Q: What does HSE06//r²SCAN+rVV10 give for the removal of one surface atom as SiCl(g) on HCl-covered Si(111)-(2×2) adatom–rest-atom reconstruction (0.7 HCl per nm², starting from the bare surface) (1.53 nm² surface cell) (remark: not checked against measurements; a rebuilt layer, which a real surface needn't reach; an upper bound)?
A: The removal energy at the easiest site found, with any ligands taken from the surface is 6.21 eV.

Q: What does rev-vdW-DF2//r²SCAN+rVV10 give for the removal of one surface atom as Rh(g) on F-adsorbed Rh(111) (θ = 1.3 F/nm², initially adsorbate-free surface) (0.75 nm² surface cell) (remark: not checked against measurements; an upper bound; its electronic state is in doubt; r2SCAN+rVV10's magnetism here may be an artefact)?
A: The removal energy at the easiest site found, with any ligands taken from the surface is 7.05 eV.

Q: What does rev-vdW-DF2//r²SCAN+rVV10 give for the removal of one surface atom as CF4(g) on 4H-SiC(11-20), clean before adsorbing 7.5 F nm⁻² (1.07 nm² surface cell) (remark: not checked against measurements; an upper bound)?
A: The removal energy at the easiest site found, with any ligands taken from the surface is 8.26 eV.